V₃Pb₅O₁₃ [P1̄] | r2SCAN+U | ΔE_f -1.9 eV atom⁻¹
Cu₄K₃RbSe₄ [P3̄m1] | optB86b-vdW | ΔE_f -0.7 eV atom⁻¹
ZnGa5HfN7 [Cm] | r²SCAN | ΔE_f -0.7 eV atom⁻¹
BiScSnO6 [P321] | r2SCAN+rVV10 | ΔE_f -2.1 eV atom⁻¹
LiCaMg₄Cr₄Si₅O₂₄As [C2] | r2SCAN+U | ΔE_f -2.8 eV atom⁻¹
2H-NbS2 [P63/mmc] | r²SCAN | ΔE_f -1.2 eV atom⁻¹ [experimental value: NbS2 (phase not stated): formation enthalpy -356 kJ/mol, or -1.23 eV/atom (298.15 K)]
Cs₂Sb₂As₄Te [P1̄] | r2SCAN+rVV10 | ΔE_f -0.3 eV atom⁻¹
AcP (actinium phosphide) [Fm3̄m] | r²SCAN | ΔE_f -1.8 eV atom⁻¹
Hf₂N₂Te [P2₁/m] | r²SCAN | ΔE_f -1.6 eV atom⁻¹
Be₂Fe₅Ta₃ [P4/mbm] | r²SCAN | ΔE_f -0.1 eV atom⁻¹
Mg5Cd2NiO8 [P4/mmm] | r2SCAN+U | ΔE_f -2.3 eV atom⁻¹
MoIr2 [P21/m] | r²SCAN | ΔE_f -0.4 eV atom⁻¹
MoVO₃ [R3̄] | r2SCAN+U | ΔE_f -2.2 eV atom⁻¹
Hf₇N₈ [P1̄] | r²SCAN | ΔE_f -1.9 eV atom⁻¹
Al₁₅GeTe₈S₁₆ [Cm] | r2SCAN+rVV10 | ΔE_f -1.0 eV atom⁻¹
Ta3Au [P4/nmm], no spin | r²SCAN | ΔE_f -0.1 eV atom⁻¹
Mg₅Sr₃Se₈ [R3̄m] | r2SCAN+rVV10 | ΔE_f -1.8 eV atom⁻¹
ReHfSi [P6̄2m] | r²SCAN | ΔE_f -0.8 eV atom⁻¹
Al₂Rb₃AsSe₃ [Pnma] | r2SCAN+rVV10 | ΔE_f -1.2 eV atom⁻¹
Mg31SiTe24S8 [Cmm2] | HSEsol | ΔE_f -1.1 eV atom⁻¹
Zr₂PtSr₃O₉ [P2₁/c] | r²SCAN | ΔE_f -3.0 eV atom⁻¹
HfMgCu₂Te₄ [P4̄2m] | r2SCAN+rVV10 | ΔE_f -0.6 eV atom⁻¹
TcSc₂₂CaSe₂₄S₂₄ [P1] | r²SCAN | ΔE_f -1.6 eV atom⁻¹
Zr₃₂O₉N₂₇ [R3̄m] | r²SCAN | ΔE_f -2.2 eV atom⁻¹
ScBe₃Zn₃Mg₂LiSe₁₀ [Pm] | r²SCAN | ΔE_f -1.1 eV atom⁻¹
Ba16OTe15 [Im-3m] | r2SCAN+rVV10 | ΔE_f -2.1 eV atom⁻¹
Mn₃La₄O₁₂ [C2/m] | r²SCAN | ΔE_f -3.0 eV atom⁻¹
CoNdSi [P4/nmm] | PBEsol | ΔE_f -0.7 eV atom⁻¹
FrLi2Al6Sb3Te6 [P-4m2] | r²SCAN | ΔE_f -0.7 eV atom⁻¹
SnCuCsS₃ [C2/c] | r2SCAN+rVV10 | ΔE_f -0.8 eV atom⁻¹
Li3AgAu2Ga6O12 [P-31m] | r²SCAN | ΔE_f -1.8 eV atom⁻¹
InCuSi₂As₄ [I4̄] | r2SCAN+rVV10 | ΔE_f -0.2 eV atom⁻¹